Q: What does HSE06-D3(BJ)//r2SCAN+rVV10 with a ωB97M-V cluster correction give for the etch step H(g) → H (on the site's own Si), with the surface's Si-Si (the named bond) parted, which frees SiH2(OH)2 (the first reaction of H• near the Si-Si back bond of (*Si)SiH(OH)2) on Si(111) with every top Si atom bearing a single H (1.15 nm² cell) (remark: r2SCAN+rVV10 missed its lab check on barriers; another bond may react more easily; semilocal DFT tends to lower or remove radicals' barriers)?
A: The activation energy from the adsorbed state is 0.18 eV, the relative energy of the transition state, with the separated reactants as zero is 0.32 eV and the effective barrier, defined as the largest rise from any state to a later state is 0.32 eV.

Q: What does rev-vdW-DF2//r2SCAN+rVV10 give for the reaction EtOH → OEt* + H* (by O-H scission; EtOH = ethanol) on amorphous HfO2 with 6.7 OH/nm² (1.19 nm² cell) (remark: r2SCAN+rVV10 missed its lab check on barriers; one patch of a glass that a learned potential made)?
A: The activation barrier from the adsorbed state is 0.55 eV and the transition-state level, with the zero of energy at the separated reactants is -0.49 eV.

Q: What does rev-vdW-DF2//r2SCAN+rVV10 give for the reaction H2S → SH* + H* (dissociative adsorption) on clean α-Al2O3(0001) surface (1.37 nm² cell) (remark: r2SCAN+rVV10 missed its lab check on barriers)?
A: The activation energy from the adsorbed state is 0.05 eV, the ΔE‡ measured from the infinitely separated reactants is -0.87 eV and the barrier for the reverse reaction is 0.42 eV.

Task: estimate the rev-vdW-DF2//r2SCAN+rVV10 result for the reaction O-Hf(NEtMe)3* + NH3 → O-Hf(NH2)(NEtMe)2* + HNEtMe (co-reactant's ligand exchange; following O-H* + Hf(NEtMe)4 → O-Hf(NEtMe)3* + HNEtMe; the grafted Hf is bonded to one O and one OH of the surface) on SiO2(101) surface (α-cristobalite) bearing 4.9 OH/nm² as single silanols (1.63 nm² cell) (remark: r2SCAN+rVV10 missed its lab check on barriers; a barrierless path may exist; a lower path may exist; other bonds change too).
Answer: activation energy from the adsorbed state 1.15 eV, ΔE‡ measured from the infinitely separated reactants 0.39 eV and backward barrier from the adsorbed products 0.95 eV

Task: estimate the HSE06-D3(BJ)//r2SCAN+rVV10 result for the reaction GeH4(g) → GeH3* + H* (dissociative adsorption) at the two atoms of one dimer (bare Ge and bare Ge) on biaxially strained (−3.0%) clean Ge(001)-(2×1) (2.41 nm² cell) (remark: r2SCAN+rVV10 missed its lab check on barriers).
Answer: activation energy from the adsorbed state 0.73 eV, ΔE‡ measured from the infinitely separated reactants 0.28 eV, barrier for the reverse reaction 2.01 eV and energetic span of the reaction path (largest rise from any state to a later one) 0.73 eV

Q: What does rev-vdW-DF2//r2SCAN+rVV10 give for the reaction Ge2H6(g) → Ge2H5* + H* (dissociative adsorption) at neighbouring atoms of two dimers in one row (bare Ge and bare Ge) on unpassivated, adsorbate-free Si(001) surface, 2×1 (2.36 nm² cell) (remark: r2SCAN+rVV10 missed its lab check on barriers)?
A: The activation energy from the adsorbed state is 0.33 eV, the ΔE‡ measured from the infinitely separated reactants is -0.26 eV and the barrier for the reverse reaction is 1.31 eV.

Task: estimate the ωB97M-V//r2SCAN+rVV10 result for the reaction Si-H* + HfCl4 → Si-HfCl3* + HCl on β-Si3N4(0001) with 6.0 Si-H and 6.0 NH per nm² (1.50 nm² cell) (remark: r2SCAN+rVV10 missed its lab check on barriers).
Answer: activation barrier from the adsorbed state 2.45 eV and transition-state level, with the zero of energy at the separated reactants 1.71 eV

Q: What does optB88-vdW//r2SCAN+rVV10 give for the reaction BuSH → SBu* + H* (by S-H scission, on the surface's metal atoms; BuSH = butanethiol) on TiN(100) (clean surface) (1.16 nm² cell) (remark: r2SCAN+rVV10 missed its lab check on barriers; a structure isn't fully relaxed)?
A: The activation barrier from the adsorbed state is 0.70 eV and the transition-state level, with the zero of energy at the separated reactants is -0.37 eV.

Q: What does RPBE//r2SCAN+rVV10 give for the reaction C6H13S* + H2O → HexSH + OH* at a full inhibitor layer of hexanethiol (bound by HexSH → C6H13S* + ½ H2; 6.1 per nm²) on bare W(110) (1.48 nm² cell) (remark: r2SCAN+rVV10 missed its lab check on layers' densities and losses; a higher saddle may lie on the way; an unconfirmed saddle; includes a rearrangement of the surface; the reference surface relaxed to a lower form; the saddle may be that of another motion)?
A: The activation barrier from the adsorbed state is 0.74 eV.

Q: What does RPBE//r2SCAN+rVV10 give for the reaction In(CH3)3(g) → In(CH3)2* + CH3* (dissociative adsorption; In(CH3)2 goes to the N atom and CH3 to the Al atom) at two bonded surface atoms (bare Al and bare N) on clean AlN (11-20) (1.07 nm² cell) (remark: r2SCAN+rVV10 missed its lab check on barriers; a lower path may exist; the saddle covers only part of the step)?
A: The activation energy from the adsorbed state is 0.26 eV and the ΔE‡ measured from the infinitely separated reactants is -0.44 eV.